Simulation summary

When a (010) slab of silver aluminum telluride (Ag2AlTe3) (#9) (6.6 Å film) is calculated with PBEsol, the WF is 5.5 eV.
When a neutral sodium vacancy in sodium iron bismuth oxide (NaFe2BiO6) (#146) (40-atom cell) is calculated with HSE06, the calculated energy gap between occupied and unoccupied states is 0.000 eV, the total spin moment ms of the cell is 31 Bohr magnetons and the largest local spin magnetic moment μ_spin is 3.813 Bohr magnetons.
We ran r2SCAN+rVV10 on molybdenum aluminum carbide (Mo2AlC) (#160) and found that its near-Fermi-level density of states (DOS, window half-width ≈ 0.4 eV) is 0.553 states/eV per atom.
When rubidium osmium fluoride (Rb2OsF6) (#225) is calculated with vdW-DF-cx, the near-Fermi-level density of states (DOS, window half-width ≈ 0.4 eV) is 0.466 states/eV per atom, the DOS spin polarization near EF is -99.21 % and the largest local spin magnetic moment μ_spin is 1.451 Bohr magnetons.
When the (100) surface of U2W (I4/mmm) (8.5 Å film) is calculated with PBEsol+D3(BJ), the E_surf is 3.8 J/m2.
We ran PBEsol on a neutral fluorine vacancy (2-fold site) in rubidium iron fluoride (Rb2FeF5) (#123) (32-atom cell, from the pure elements) (remark: not the ground state) and found that its E_f is 3.8 eV.
When S substituting for O in Lu2O3 (R-3c) (1 in 18) is calculated with r2SCAN, the substitution energy is 3.4 eV.
We ran HSE06 on Ba2MnB2O6 (#12) (remark: not the ground state) and found that its mean atomic volume is 13 Å3/atom.